Calculated properties

1. Na₄SnP₂ (R3̄m): MACE-MPA-0 (machine-learned potential) (remark: without LO-TO splitting) ω_max(Γ) 314 cm-1